{"formula": "ZrTi2TaN4", "sg": "P2/m", "xc": "r2SCAN", "volume per atom [Å^3/atom]": 10.4}
{"formula": "Zr4CuC2", "sg": "Cmcm", "xc": "r2SCAN", "interband imaginary permittivity ε″ at 0.5 eV": 57, "interband imaginary permittivity ε″ at 0.75 eV": 38, "interband imaginary permittivity ε″ at 1 eV": 31, "interband imaginary permittivity ε″ at 1.25 eV": 25, "interband imaginary permittivity ε″ at 1.5 eV": 20, "interband imaginary permittivity ε″ at 2 eV": 11}
{"formula": "K2VSeS2", "sg": "P-1", "xc": "r²SCAN + spin-orbit coupling", "r²SCAN energy gap with spin-orbit interaction [eV]": 0.82}
{"formula": "Ti3VAl2N2", "sg": "P3m1", "xc": "r2SCAN", "volume per atom [Å^3/atom]": 12.7}
{"formula": "Rb3CaSn2Br9", "sg": "P-3m1", "xc": "r²SCAN+rVV10", "volume per atom [Å^3/atom]": 37.7}
{"formula": "Hf3AsP2", "sg": "P6_3/mmc", "xc": "r2SCAN", "mean net atomic charge of Hf from Bader analysis [e]": 1.75, "mean net atomic charge of As from Bader analysis [e]": -1.54, "mean net atomic charge of P from Bader analysis [e]": -1.85}
{"formula": "Cs2RbMnF6", "sg": "I4/m", "xc": "HSE06", "calculated energy gap [eV]": 3.54}
{"formula": "Heusler Pd2MnSn", "xc": "r2SCAN", "N_4d(E_F) of Pd in states/(eV·Pd atom)": 0.22, "N_3d(E_F) of Mn in states/(eV·Mn atom)": 0.28, "N_5s(E_F) of Sn in states/(eV·Sn atom)": 0.068, "N_5p(E_F) of Sn in states/(eV·Sn atom)": 0.49}
{"formula": "Ag2SeBr8", "sg": "P-1", "xc": "HSE06", "calculated energy gap [eV]": 1.68}
{"formula": "CaMo6Te6", "sg": "P-6", "xc": "r²SCAN+rVV10", "density of states at the Fermi level [per eV per atom]": 0.15}
{"formula": "Y2HfAs3", "sg": "I4/mmm", "xc": "r2SCAN", "spectral reflectance R(λ) at 450 nm [%]": 38, "spectral reflectance R(λ) at 550 nm [%]": 34, "spectral reflectance R(λ) at 633 nm [%]": 33, "spectral reflectance R(λ) at 650 nm [%]": 33}
{"formula": "CsTiAt3", "sg": "P6_3/mmc", "xc": "r²SCAN+rVV10", "ΔE to next VB (same spin) [eV]": 0.00}
{"formula": "SrAg2Au3", "sg": "Cmcm", "xc": "r2SCAN", "color coordinate L*": 85, "a* value": -1, "CIELAB yellow-blue coordinate b*": 10, "chroma in the CIE L*a*b* colour space": 10}
{"formula": "RbNaTe5", "sg": "Cm", "xc": "r²SCAN + spin-orbit coupling", "spin splitting ΔE_VB [meV]": 5, "k-linear spin-splitting coefficient of the valence band [eV Å]": 0.34, "CB spin splitting [meV]": 38, "conduction-band spin-splitting coefficient α [eV Å]": 0.35}
{"formula": "Bi2O3", "sg": "P2_1/c", "xc": "r2SCAN", "d_NN(Bi–O) [angstrom]": 2.10}
{"formula": "PtBe5", "sg": "F-43m", "xc": "r2SCAN", "E(VB) − E(VB−1) [eV]": 1.14}
{"formula": "Ni3Si4", "sg": "R-3m", "xc": "r2SCAN", "d_NN(Ni–Si) [angstrom]": 2.26, "Ni–Ni nearest-neighbor distance [angstrom]": 2.35}
{"formula": "La4Cu3O4Se4", "sg": "I-42m", "xc": "r2SCAN", "interband imaginary permittivity ε″ at 3 eV": 0.93, "interband imaginary permittivity ε″ at 5 eV": 3.6}
{"formula": "Sr3MnBr8", "sg": "C222", "xc": "r²SCAN+U+rVV10", "d_NN(Mn–Br) [angstrom]": 2.69, "d_NN(Sr–Br) [angstrom]": 2.99}
{"formula": "C6H6N4S2", "sg": "P21/c", "xc": "r²SCAN+rVV10", "K/G": 2.13, "compressional wave velocity [km/s]": 4.21, "sound velocity v_T (shear mode) [km/s]": 2.26, "mean sound velocity v_m [km/s]": 2.52, "T_D [K]": 345, "minimum lattice contribution to the thermal conductivity [W/mK]": 1.0}
{"formula": "Ag3Zr2F14", "sg": "P-1", "xc": "r2SCAN", "enthalpy of formation [eV/atom]": -2.73}
{"formula": "Ba2Ag4AuGa3", "sg": "P-4m2", "xc": "r2SCAN", "per-atom electron population of the occupied Ga(4s) states": 1.6, "DOS-weighted average of E − E_F over occupied Ga 4s states [eV]": -6.10, "per-atom electron population of the occupied Ga(4p) states": 2.6, "DOS-weighted average of E − E_F over occupied Ga 4p states [eV]": -2.22}
{"formula": "Ni3P2S8", "sg": "P-3m1", "xc": "r²SCAN+rVV10", "mean net atomic charge of Ni from Bader analysis [e]": 0.60, "mean net atomic charge of P from Bader analysis [e]": 1.67, "mean net atomic charge of S from Bader analysis [e]": -0.64}
{"formula": "La3Ni3Zn", "sg": "Cmcm", "xc": "r2SCAN", "real part of the dielectric constant at a wavelength of 633 nm": -1.4, "optical dielectric constant (imaginary part, 633 nm)": 21}